First-principles data

the (11-20) ordered SnS0.5Te0.5 surface (space group R-3m) (t_film = 8.5 Å) was studied in PBEsol, where its ionization potential equals 4.53 eV.
The (010) surface of TiVO4 (space group Cmmm) (6.5 Å film) was studied in PBEsol, where its density of states within about 0.2 eV of the Fermi level equals 0.252 states/eV per atom, its spin polarisation near the Fermi level equals 98.02 % and its largest spin moment on one atom equals 0.723 μB.
the (101) φ-AgIn2 surface (space group I4/mcm) (t_film = 8.9 Å) was studied in PBE, where its surface energy equals 0.43 J/m².
the (100) Co2ZrSi2 surface (space group I4/mmm) (t_film = 3.7 Å) was studied in PBEsol, where its surface energy equals 2.65 J/m².
WMo2S6 (space group Cm) was studied in PBE+D3(BJ), where its calculated band gap equals 0.84 eV.
Nb on the Zr site in ordered Hf0.5Zr0.5 (space group P-6m2) (biaxial ε_∥ = +2% on (0001), doping level 1/18) was studied in PBEsol, where its density of states within about 0.4 eV of the Fermi level equals 1.003 states/eV per atom.
Within PBEsol, a neutral vacancy on the In sublattice in InGaAl2O6 (space group R3) (40 atoms/cell) is found to have a net spin moment of the cell of 2.999 μB and a largest spin moment on one atom of 0.397 μB.
KNaSb2O6 (space group R3) was studied in r²SCAN+D3(BJ) (remark: doubtful), where its hole mass (harmonic mean over directions) equals 4.353 m_e.
Within PBE, the (001) surface of Fe (space group Fm-3m) (8.5 Å film) (remark: doubtful) is found to have a density of states within about 0.2 eV of the Fermi level of 2.213 states/eV per atom.
Within PBEsol, TiWAgCu2 (space group I4mm) is found to have a density of states within about 0.2 eV of the Fermi level of 0.857 states/eV per atom.
Within PBE, the (110) face of roquesite (CuInS2) (t_film = 3.9 Å) is found to have a mean distance to the nearest neighbour of 2.328 Å, a distance between the film's outermost nuclei of 2.539 Å and a shortest distance between two atoms of 2.230 Å.
The (100) surface of LaCoSi (space group P4/nmm) (8.1 Å film) was studied in vdW-DF-C09, where its calculated band gap equals 0.00 eV.